DFT results

DFT-PBEsol run on a 5-atom Ru cluster on Cu(111), unreacted with the surface (remark: the same calculation in r2SCAN+rVV10 missed its lab check; its magnetic state differs between methods) finished: energy of the heaped or upright form less the flat-lying form = -0.12 eV
PBE0-D3(BJ)//ωB97X-D3(BJ) run on dissociative electron attachment to gas-phase SnH₃Cl yielding H⁻ and SnH₂Cl (remark: not checked against measurements) finished: Eth (thermochemical, 0 K) = 2.44 eV